Q: What does MACE-MPA-0 (machine-learned potential) give for CoPt₅GeSi₅ [#6] (remark: without LO-TO splitting)?
A: The ω_max(Γ) is 367 cm-1.

Task: estimate the DFT (PBEsol) result for MoWO₅ [#107] (lattice parameters set to SnWO₅ values).
Answer: computed energy band gap 0.00 eV